First-principles data

- (2×2) oxygen-covered Ru(0001) surface (¼ ML in threefold hcp sites), reaction Ru(EtCp)2 → C14H17Ru* + H* (by C-H scission, on the surface's metal atoms; Ru(EtCp)2 = bis(ethylcyclopentadienyl)ruthenium), 1.01 nm² cell: r²SCAN+rVV10 Bader charge of the reacting Ru atom at the transition state 0.14 e, Bader charge of the reacting C atom at the transition state -0.28 e, Bader charge of the reacting H atom at the transition state -0.05 e